[GGA-PBEsol] AlN (space group P63mc), ordered alloy with B on 1 of 8 Al sites, wurtzite structure, neutral Al7BN8 cell of symmetry P3m1, in tension along [0001], other stresses relaxed (remark: not checked against measurements; earlier instabilities weren't tested): ideal tensile strength change (σ_alloy − σ_host)/σ_host = -27.8 %
[RPBE] Si (elemental silicon) (space group Fd-3m), ordered alloy formed by replacing 1 out of every 32 Si atoms with B, Si31B (I-43m), uncharged cell, stretched in the [111] direction with all other strains free to relax (remark: not checked against measurements; earlier instabilities weren't tested): ideal tensile strength change (σ_alloy − σ_host)/σ_host = 2.7 %
[RPBE] C (carbon) (space group Fd-3m), ordered alloy formed by replacing 1 out of every 16 C atoms with Sn, C15Sn (F-43m), uncharged cell, stretched in the [111] direction with all other strains free to relax (remark: not checked against measurements; the pure host may fail in another way; earlier instabilities weren't tested): ideal tensile strength change (σ_alloy − σ_host)/σ_host = -81.7 %